First-principles data

1. Na3BiSb2Te6 (No. 12): hybrid DFT (HSE06) (remark: doubtful: it includes the strain energy of another functional's geometry) ΔH_mix relative to NaBiTe2 (R-3m) and NaSbTe2 (R-3m) 0.563 meV per atom